DFT results

## C on O's site near the interface of amorphous SiO$_2$ on amorphous InGaZnO$_4$ (model 2), 1.7 Å into the amorphous SiO2 from interface 1
HISS results
remark: one site in one model; the same calculation in HSE06 missed its lab check
thermodynamic charge-state transition energy (+2/+1) measured from the valence band top of amorphous InGaZnO$_4$: 2.20 eV

## an O vacancy with added H near the interface of amorphous Al2O3 on amorphous InGaZnO4, 2.0 Å into the amorphous Al2O3 from interface 1
r2SCAN results
remark: one site in one model; one charge is only metastable; the passivant doesn't stay bonded at the defect; includes a wider rearrangement of the stack; its depth differs with its charge; the same calculation in HSE06 missed its lab check
thermodynamic charge-state transition energy (+3/+2) measured from the valence band top of amorphous InGaZnO$_4$: 3.84 eV
thermodynamic charge-state transition energy (+3/+1) measured from the valence band top of amorphous InGaZnO$_4$: 2.33 eV